Calculated properties

## TaIr3 (R-3m)
rev-vdW-DF2 results
D(E) averaged from about 0.4 eV below to about 0.4 eV above E<sub>F</sub>: 0.397 states/eV per atom

## CuCoSnSe4 (Imma), +3% biaxial strain in the (001) plane, other dimensions held
AM05 results
D(E) averaged from about 0.4 eV below to about 0.4 eV above E<sub>F</sub>: 0.452 states/eV per atom

## NiCo<sub>3</sub>Zr<sub>4</sub>Si<sub>4</sub> (Pm), [010]–[001] shear strain: +0.75%
vdW-DF-cx results
D(E) averaged from about 0.4 eV below to about 0.4 eV above E<sub>F</sub>: 0.698 states/eV per atom

## Al<sub>4</sub>In<sub>2</sub>N<sub>5</sub>Sb (P3m1)
HSE06 results
D(E) averaged from about 0.4 eV below to about 0.4 eV above E<sub>F</sub>: 0.081 states/eV per atom

## In<sub>4</sub>Al<sub>4</sub>Cr<sub>3</sub> (Cm)
BEEF-vdW results
remark: not the ground state
D(E) averaged from about 0.4 eV below to about 0.4 eV above E<sub>F</sub>: 0.605 states/eV per atom
spin polarisation in the vicinity of the Fermi level: -18.38 %
max. atomic spin moment m<sub>s</sub>: 3.016 Bohr magnetons

## Sc<sub>4</sub>SiPS<sub>2</sub> (Fmmm)
r2SCAN results
D(E) averaged from about 0.4 eV below to about 0.4 eV above E<sub>F</sub>: 0.256 states/eV per atom

## Ag<sub>3</sub>TeSe<sub>4</sub> (Cmmm), +1% strain applied along the [001] axis
r2SCAN results
remark: doubtful
D(E) averaged from about 0.4 eV below to about 0.4 eV above E<sub>F</sub>: 0.444 states/eV per atom

## In<sub>6</sub>AuCuPd<sub>8</sub> (I4/mmm), -1% strain applied along the [100] axis
PBEsol results
D(E) averaged from about 0.4 eV below to about 0.4 eV above E<sub>F</sub>: 0.344 states/eV per atom
E<sub>strained</sub> − E<sub>unstrained</sub>: 0.364 meV/atom
longitudinal stress in uniaxial tension (+) or compression (−): -0.775 GPa

## niobium disulfide (Pa-3)
HSE06+D3(BJ) results
D(E) averaged from about 0.4 eV below to about 0.4 eV above E<sub>F</sub>: 0.589 states/eV per atom
Voigt–Reuss–Hill shear modulus: 38.69 GPa
aggregate Young's modulus Y (VRH): 106.4 GPa
relative total energy (R3m phase taken as zero): 446.9 meV/atom
Voigt-Reuss-Hill Poisson ratio ν<sub>VRH</sub>: 0.376
longitudinal sound velocity v<sub>l</sub> (polycrystalline): 6.312 km s⁻¹

## Ag<sub>3</sub>Ge (Pmmn)
vdW-DF results
D(E) averaged from about 0.4 eV below to about 0.4 eV above E<sub>F</sub>: 0.268 states/eV per atom

## Pd9AgBi2 (P4/mmm), at 4 GPa
r²SCAN+SOC results
D(E) averaged from about 0.4 eV below to about 0.4 eV above E<sub>F</sub>: 0.598 states/eV per atom

## Ir2HgGa (P42/mmc)
LAK results
D(E) averaged from about 0.4 eV below to about 0.4 eV above E<sub>F</sub>: 0.398 states/eV per atom

## Sc<sub>2</sub>Y<sub>3</sub>SiTe<sub>5</sub> (C2/m)
HSEsol+SOC results
D(E) averaged from about 0.4 eV below to about 0.4 eV above E<sub>F</sub>: 0.253 states/eV per atom

## Ni<sub>5</sub>Rh<sub>4</sub>Ru<sub>2</sub> (P-1)
PBEsol results
D(E) averaged from about 0.4 eV below to about 0.4 eV above E<sub>F</sub>: 1.474 states/eV per atom

## Al<sub>7</sub>Cu<sub>2</sub>Pt<sub>5</sub> (Cmmm), biaxially strained by -0.8% in the (001) plane
PBEsol results
D(E) averaged from about 0.4 eV below to about 0.4 eV above E<sub>F</sub>: 0.242 states/eV per atom
half-trace of the in-plane stress tensor (compression negative): -1.533 GPa

## MnNi2 (C2/m), +2.25% uniaxial strain along [010]
PBEsol results
D(E) averaged from about 0.4 eV below to about 0.4 eV above E<sub>F</sub>: 1.167 states/eV per atom
max. atomic spin moment m<sub>s</sub>: 2.785 Bohr magnetons
E<sub>strained</sub> − E<sub>unstrained</sub>: 3.177 meV/atom
longitudinal stress in uniaxial tension (+) or compression (−): 4.245 GPa